Al3Sc (Pm-3m), oxygen atoms inserted at random interstitial positions, mean over directions with stationary atoms, 2.9 defects for every 100 sites of the host lattice by LDA + Kubo-Greenwood on PBEsol geometries (remark: not checked against measurements) => ρ_res 43.5 μΩ cm, concentration-normalised residual resistivity of the defects 15 μΩ cm per % of sites
W2N (I41/amd), randomly distributed Si_W substitutional defects, c = 12.0/100 per lattice site, or 18% relative to W sites only, static ions, directional average by r²SCAN + Kubo-Greenwood on PBEsol geometries (remark: not checked against measurements; many defects may have changed form on relaxing; not fully relaxed) => ρ_res 169 μΩ cm, concentration-normalised residual resistivity of the defects 14 μΩ cm per % of sites
Ta2N (P-3m1), randomly distributed Si_Ta substitutional defects, c = 6.1/100 per lattice site, or 9% relative to Ta sites only, static ions, directional average by PBEsol + Kubo-Greenwood (remark: not checked against measurements; many defects may have changed form on relaxing; a cell changed shape, which a film might not allow) => ρ_res 64.8 μΩ cm, concentration-normalised residual resistivity of the defects 11 μΩ cm per % of sites
Cu3Al (Pmmn), anti-site disordering, LRO parameter 0.00, ordered = 1, random = 0, no phonons, orientation-averaged by PBEsol + Kubo-Greenwood (remark: not checked against measurements; over 15% unsure, as the sampled cells differ) => ρ_res 23.7 μΩ cm
NiSi (Pnma), randomly distributed Ge_Si substitutional defects, c = 3.1/100 per lattice site, or 6% relative to Si sites only, static ions, directional average by LDA + Kubo-Greenwood on PBEsol geometries (remark: not checked against measurements; the extrapolation to zero broadening is over 20% unsure; unreliable and perhaps mostly an artifact, as the method gives even the perfect crystal a sizable resistivity) => ρ_res 2.2 μΩ cm, concentration-normalised residual resistivity of the defects 0.70 μΩ cm per % of sites
CuAl2 (I4/mcm), randomly distributed Al_Cu substitutional defects, c = 11.9/100 per lattice site, or 36% relative to Cu sites only, static ions, directional average by LDA + Kubo-Greenwood on PBEsol geometries (remark: not checked against measurements; the extrapolation to zero broadening is over 20% unsure) => ρ_res 9.6 μΩ cm, concentration-normalised residual resistivity of the defects 0.81 μΩ cm per % of sites
Mo (Im-3m), randomly placed Al atoms on Mo sites, 12.0 per 100 lattice sites, atoms at rest, averaged over directions by LDA + Kubo-Greenwood on PBEsol geometries (remark: not checked against measurements) => ρ_res 77.3 μΩ cm, concentration-normalised residual resistivity of the defects 6.4 μΩ cm per % of sites
TaN (P-6m2), randomly distributed Si_Ta substitutional defects, c = 5.9/100 per lattice site, or 12% relative to Ta sites only, static ions, directional average by PBEsol + Kubo-Greenwood (remark: not checked against measurements; the cells have too few levels near the Fermi level for a sure extrapolation; unreliable and perhaps mostly an artifact, as the method gives even the perfect crystal a sizable resistivity; the host has few or slow carriers, so it may be off severalfold) => ρ_res 620 μΩ cm, concentration-normalised residual resistivity of the defects 110 μΩ cm per % of sites
Mo2N (I41/amd), random vacancies on the N sublattice, c = 6.2/100 per lattice site, or 19% relative to N sites only, static ions, directional average by PBEsol + Kubo-Greenwood (remark: not checked against measurements; the perfect host distorts too; even the perfect host changes shape in PBEsol, so it may not keep this structure) => ρ_res 68.0 μΩ cm, concentration-normalised residual resistivity of the defects 11 μΩ cm per % of sites
PdSi (Pnma), random vacancies on the Pd sublattice, c = 6.2/100 per lattice site, or 12% relative to Pd sites only, static ions, directional average by PBEsol + Kubo-Greenwood (remark: not checked against measurements; a cell changed shape, which a film might not allow) => ρ_res 83.8 μΩ cm, concentration-normalised residual resistivity of the defects 13 μΩ cm per % of sites
amorphous Mo80P20 (a-Mo80P20), melt-quenched, frozen ions by LDA + Kubo-Greenwood on PBEsol geometries (remark: the same calculation in r2SCAN missed its lab check on glasses; a learned potential made the glass) => residual dc resistivity 124 μΩ cm
Pd2Al3 (P-3m1), randomly distributed Al_Pd substitutional defects, c = 6.0/100 per lattice site, or 15% relative to Pd sites only, static ions, directional average by PBEsol + Kubo-Greenwood (remark: not checked against measurements) => ρ_res 45.7 μΩ cm, concentration-normalised residual resistivity of the defects 7.6 μΩ cm per % of sites
NiAl (Pm-3m), carbon atoms inserted at random interstitial positions, 11.8 per 100 lattice sites, initial site selected by a machine-learning potential, static lattice, directionally averaged by r²SCAN + Kubo-Greenwood on PBEsol geometries (remark: not checked against measurements; the interstitials may not be on their most stable site; another site could change it twofold or more; many interstitials left their starting site; many defects may have changed form on relaxing; a cell changed shape, which a film might not allow) => ρ_res 155 μΩ cm, concentration-normalised residual resistivity of the defects 13 μΩ cm per % of sites
amorphous W65P35 (a-W65P35), melt-quenched, frozen ions by r²SCAN + Kubo-Greenwood on PBEsol geometries (remark: this method missed its lab check on glasses; a learned potential made the glass) => residual dc resistivity 175 μΩ cm
Ti (P63/mmc), hydrogen atoms inserted at random interstitial positions, mean over directions with stationary atoms, 12.0 defects for every 100 sites of the host lattice by r²SCAN + Kubo-Greenwood on PBEsol geometries (remark: not checked against measurements; the extrapolation to zero broadening is over 20% unsure) => ρ_res 42.7 μΩ cm, concentration-normalised residual resistivity of the defects 3.6 μΩ cm per % of sites
TaC (Fm-3m), randomly distributed F_C substitutional defects, c = 2.9/100 per lattice site, or 6% relative to C sites only, static ions, directional average by LDA + Kubo-Greenwood on PBEsol geometries (remark: not checked against measurements) => ρ_res 52.0 μΩ cm, concentration-normalised residual resistivity of the defects 18 μΩ cm per % of sites
Ir (Fm-3m), carbon atoms inserted at random interstitial positions, mean over directions with stationary atoms, 2.9 defects for every 100 sites of the host lattice by LDA + Kubo-Greenwood on PBEsol geometries (remark: not checked against measurements; spin-orbit coupling, which is left out, would probably raise it) => ρ_res 6.2 μΩ cm, concentration-normalised residual resistivity of the defects 2.1 μΩ cm per % of sites
Rh2Si (Pnma), anti-site disordering, LRO parameter 0.74, ordered = 1, random = 0, no phonons, orientation-averaged by r²SCAN + Kubo-Greenwood on PBEsol geometries (remark: not checked against measurements; the perfect host distorts too) => ρ_res 147 μΩ cm
TiAl (P4/mmm), random vacancies on the Ti sublattice, c = 5.9/100 per lattice site, or 12% relative to Ti sites only, static ions, directional average by PBEsol + Kubo-Greenwood (remark: not checked against measurements; a cell changed shape, which a film might not allow) => ρ_res 86.4 μΩ cm, concentration-normalised residual resistivity of the defects 15 μΩ cm per % of sites
CoSi2 (Fm-3m), random vacancies on the Si sublattice, c = 12.1/100 per lattice site, or 18% relative to Si sites only, static ions, directional average by LDA + Kubo-Greenwood on PBEsol geometries (remark: not checked against measurements; the lattice partly rebuilt itself on relaxing; a cell changed shape, which a film might not allow; not fully relaxed) => ρ_res 261 μΩ cm, concentration-normalised residual resistivity of the defects 22 μΩ cm per % of sites
Al3Ti (I4/mmm), anti-site disordering, tetragonal D0_22, chemical long-range order 0.89 (ordered: 1, random: 0), frozen lattice, mean over directions by r²SCAN + Kubo-Greenwood on PBEsol geometries (remark: not checked against measurements) => ρ_res 99.4 μΩ cm
Re2Al (I4/mmm), antisite disorder, long-range order parameter -0.01, where 1 is ordered and 0 random, atoms at rest, averaged over directions by r²SCAN + Kubo-Greenwood on PBEsol geometries (remark: not checked against measurements; a cell changed shape, which a film might not allow) => ρ_res 188 μΩ cm
WC (P-6m2), randomly distributed B_C substitutional defects, c = 2.9/100 per lattice site, or 6% relative to C sites only, static ions, directional average by r²SCAN + Kubo-Greenwood on PBEsol geometries (remark: not checked against measurements; over 15% unsure, as the sampled cells differ; the extrapolation to zero broadening is over 20% unsure) => ρ_res 11.2 μΩ cm, concentration-normalised residual resistivity of the defects 3.8 μΩ cm per % of sites
IrSi (Pnma), randomly placed Ir atoms on Si sites, 12.0 per 100 lattice sites, or 24% of the Si sites, atoms at rest, averaged over directions by r²SCAN + Kubo-Greenwood on PBEsol geometries (remark: not checked against measurements; part may come from the host's own distortion; many defects may have changed form on relaxing; a cell changed shape, which a film might not allow) => ρ_res 212 μΩ cm, concentration-normalised residual resistivity of the defects 18 μΩ cm per % of sites